Calculated properties

| compound | symmetry | method | result |
|---|---|---|---|
| C18H28CoN14O2S2 | P-1 | r2SCAN+rVV10 | calculated least direct gap 1.52 eV |
| rhombohedral Y3Ag3TiS8 | R-3m | HSE06 | calculated least direct gap 1.84 eV; calculated band gap with spin-orbit coupling 1.71 eV |
| trigonal SrMgIrO6 | P312 | HSE06 | calculated least direct gap 0.83 eV |
| tolbachite (CuCl2) | - | HSE06 | calculated least direct gap 2.90 eV |
| monoclinic GdMnTeO6 | C2/c | HSE06 | calculated least direct gap 2.94 eV; calculated band gap with spin-orbit coupling 2.85 eV |
| triclinic K2MgMo2O8·2H2O | P-1 | HSE06 | calculated least direct gap 5.95 eV; calculated band gap with spin-orbit coupling 5.91 eV |
| cubic ZnInF3 | Pm-3m | r2SCAN | calculated least direct gap 3.28 eV |
| tetragonal Na4Mg3H10 | I4/mmm | HSE06 | calculated least direct gap 4.25 eV; calculated band gap with spin-orbit coupling 4.02 eV |
| AgCuMnCl6 | P-31c | HSE06 | calculated least direct gap 0.26 eV |
| monoclinic SrMgI4 | P2/m | HSE06 | calculated least direct gap 3.97 eV; calculated band gap with spin-orbit coupling 3.66 eV; calculated least direct gap with spin-orbit coupling 3.66 eV |
| tetragonal PH4Br | P4/nmm | HSE06 | calculated least direct gap 5.42 eV; calculated band gap with spin-orbit coupling 5.14 eV; calculated least direct gap with spin-orbit coupling 5.30 eV |
| tetragonal KRa2Cr2F11 | I4/mmm | HSE06 | calculated least direct gap 5.93 eV; calculated band gap with spin-orbit coupling 5.85 eV |
| rhombohedral Al3CrO6 | R3 | HSE06 | calculated least direct gap 5.65 eV |
| rhombohedral ScIn2VO6 | R3 | HSE06 | calculated least direct gap 2.65 eV |
| BiNF3 | C2/c | HSE06 | calculated least direct gap 6.57 eV; calculated band gap with spin-orbit coupling 5.86 eV; calculated least direct gap with spin-orbit coupling 5.86 eV |
| KMoTeO6 | P-31c | HSE06 | calculated least direct gap 2.11 eV |
| trigonal HgVAsO6 | P312 | HSE06 | calculated least direct gap 2.68 eV; calculated band gap with spin-orbit coupling 2.11 eV; calculated least direct gap with spin-orbit coupling 2.63 eV |
| orthorhombic CsLi2F3 | Cmcm | HSE06 | calculated least direct gap 8.80 eV; calculated band gap with spin-orbit coupling 8.79 eV |
| triclinic ZnS2O7 | P-1 | HSE06 | calculated least direct gap 7.00 eV; calculated band gap with spin-orbit coupling 7.00 eV |
| orthorhombic C2H8Cl2MnN4O2 | Iba2 | HSE06 | calculated least direct gap 5.72 eV |
| trigonal Ca3YbN2I2 | P3m1 | HSE06 | calculated least direct gap 1.80 eV; calculated band gap with spin-orbit coupling 1.20 eV; calculated least direct gap with spin-orbit coupling 1.24 eV |
| monoclinic NaIn5Br6 | C2/m | HSE06 | calculated least direct gap 1.63 eV; calculated band gap with spin-orbit coupling 1.50 eV |
| monoclinic MgZn2(AsO4)2 | P21/c | HSE06 | calculated least direct gap 5.02 eV; calculated band gap with spin-orbit coupling 4.88 eV |
| Cd2B2O5 | P-1 | HSE06 | calculated least direct gap 4.38 eV; calculated band gap with spin-orbit coupling 4.36 eV |